Calculated properties

CaPt2BiSb (space group #11)
functional: PET-MAD-S 1.6 (machine-learned potential)
formation energy: -0.71 eV per atom

MgIrZn (space group #38)
functional: DFT (LDA)
D(E) averaged from about 0.4 eV below to about 0.4 eV above E_F: 0.284 states/eV per atom

VWBC (space group #31), superlattice with a 1 + 1 repeat
functional: DFT-PBEsol
formation energy: -0.05 eV per atom

inverse Heusler Fe2CoGe
functional: WC
formation energy: -0.19 eV per atom